Calculated properties

Crystal & Space group & System & Functional & Remark & Result \\
\hline
molybdenum disulphide & - & 2D form & r2SCAN+rVV10 & - & computed E$_{gap}$ 1.8 eV \\
cubic ZnMn(110) surface & Pm$\bar{3}$m & 6.2 Å slab & PBEsol & - & work function 4.8 eV \\
monoclinic AlGaO$_3$(100) surface & C2/m & 17.7 Å slab & PBEsol & - & EA 3.9 eV \\
monoclinic VMo$_2$TiTe$_8$ & Pm & - & LDA & - & V/N 24 Å³ per atom \\
trigonal SiH & P$\bar{3}$m1 & 2D form, 1L & rev-vdW-DF2 & - & cleavage energy E$_{cl}$ 0.2 J m⁻² \\
Si5C & I-4m2 & neutral Cu interstitial, 30-atom cell, Si-rich & PET-MAD-S 1.6 (machine-learned potential) & - & formation energy E$_f$ 1.2 eV \\
Ga4Se3S & P3m1 & As substituting for S, 1 in 4 & PBE+D3(BJ) & doubtful & total spin magnetic moment of the cell 0.218 μ_B; maximum local spin moment 0.030 μ_B \\
FeSi-type RuSi & P213 & neutral Si vacancy, 32-atom cell, Ru-rich & PBE & doubtful: it includes the strain energy of another functional's geometry & formation energy E$_f$ 1.3 eV \\
monoclinic TiSiCO$_6$ & P2 & - & PBEsol & - & average bond length from Si to its 4 closest atoms 1.624 Å; average bond length from C to its 4 closest atoms 1.379 Å \\
monoclinic sodium aurate(100) surface & C2/m & 11.9 Å slab & PBE & - & avg. NN distance r$_{NN}$ 2.147 Å; separation of the film's two opposite outermost atomic planes 9.764 Å; minimum atomic pair distance r$_{min}$ 2.050 Å \\
AgCu2Sn & P21/m & (010) surface, 6.7 Å film & revPBE & - & work function 4.2 eV \\
hexagonal FeBC(10$\bar{1}$0) surface & P6$_3$mc & 4.7 Å slab & LDA & - & magnetization M 0.8 μ_B/atom \\
AgCuSn & I4/mmm & (001) surface, 19.2 Å film & r2SCAN & - & density of states within about 0.2 eV of the Fermi energy 0.298 states/eV per atom \\
monoclinic Al$_2$Ga$_3$As$_5$(010) surface & Cm & 6.0 Å slab & PBEsol & - & E$_{vac}$ − E$_{VBM}$ 5.2 eV \\
body-centered cubic lithium metal & - & substitutional La, 1 out of 54 & LDA & - & density of states within about 0.4 eV of the Fermi energy 0.540 states/eV per atom \\
monoclinic SnMgO$_2$ & Pm & substitutional In on the Mg site (site 2 of 3), 1 out of 6 & PBE+D3(BJ) & - & computed HOMO-LUMO gap 0.000 eV \\
rhombohedral Sc$_2$ZnO$_4$ & R3m & - & MACE-MPA-0 (machine-learned potential) & - & Voigt–Reuss–Hill shear modulus 57.02 GPa; modulus of elasticity (Hill average) 151.9 GPa; elastic stiffness coefficient c$_{11}$ 248.0 GPa; elastic stiffness coefficient c$_{12}$ 113.0 GPa; elastic stiffness coefficient c$_{13}$ 104.9 GPa; elastic stiffness coefficient c$_{33}$ 220.6 GPa \\
ZnN4H8Br2 & C2/m & Si substituting for N, 1 in 8 & r2SCAN & - & total spin magnetic moment of the cell 1 μ_B; maximum local spin moment 0.228 μ_B \\
monoclinic GaTaAs & C2 & - & MACE-MPA-0 (machine-learned potential) & without LO-TO splitting & top zone-centre optical mode 199 cm-1 \\
rhombohedral Sn$_2$CdMgO$_6$ & R3 & neutral Mg vacancy, 40 atoms per supercell, pure elements as reference & PBE & - & formation energy E$_f$ 8.9 eV \\
bct indium & - & - & AM05 & - & c-axis resistivity–mean free path product 7.159 10⁻¹⁶ Ω m² \\
BiInAsSb & R3m & - & r2SCAN & - & density of states within about 0.2 eV of the Fermi energy 0.569 states/eV per atom \\
monoclinic SnGeSb$_4$Se$_8$ & C2/m & 2D form, 1L & rVV10 & - & EA 5.0 eV \\
hafnia & - & (100)-cut slab, t ≈ 10 Å, outermost O atoms replaced with Se & HSE06@PBE & - & computed E$_{gap}$ 1.2 eV \\